{"formula": "delafossite AgInO2", "sg": "R-3m", "xc": "the relaxation of a second structure type (r²SCAN)", "DFT bandgap difference (chalcopyrite minus original structure) [eV]": -0.73, "ΔV/V_0 (original phase → chalcopyrite) [%]": 10.4}